Experimentally, SiO2 (amorphous) has an electron mass of 0.5 m_e (film, tunnelling effective mass, thermally grown thin oxide, Fowler-Nordheim tunnelling). DFT (r2SCAN) predicts that SiO2 in I4/mmm, #139 (pressurized to 3 GPa) has an effective mass of electrons of 0.62 m_e. Measurements on unstrained TiO2 (anatase, I41/amd) find an electron mass of 1 m_e (smallest effective mass, slightly oxygen-deficient). DFT (r2SCAN) predicts that TiO2 in P3221 (+1.6% uniaxial strain along [1-100]) has an effective mass of electrons of 1.21 m_e. DFT (PBE) predicts that the cadmium gallium tin oxide Cd3Ga2SnO8 in Cm, #8 ((100) plane strained biaxially by -1%) has an effective mass of electrons of 0.13 m_e. DFT (r2SCAN) predicts that YLuO3 in R-3c has an effective mass of electrons of 0.49 m_e.